DFT results

Calculations on a Zn atom (bonded to 4 O; 3.69 Å from the defect) at interstitial H (charge -1; as a hydroxyl; nearest metals Zn at 2.2 Å, In at 2.6 Å, Ga at 2.6 Å, In at 2.7 Å and In at 2.8 Å) in melt-quenched amorphous InGaZnO4 (quench rate 3 K/ps) with DFT (r2SCAN) (remark: not checked against measurements; a learned potential made the glass; metals trap two of the electrons, and in HSE06 such forms are almost never as stable as charge +1; includes a lasting rearrangement of the glass; without the cell's charged background, about 0.2 eV higher per unit of positive charge; with the core hole its sign may differ) yield a Zn 1s binding energy shift in the initial-state approximation, relative to the Zn mean in the pristine film of 0.10 eV and a defect-induced initial-state shift in the Zn 1s binding energy of the same atom of -0.08 eV.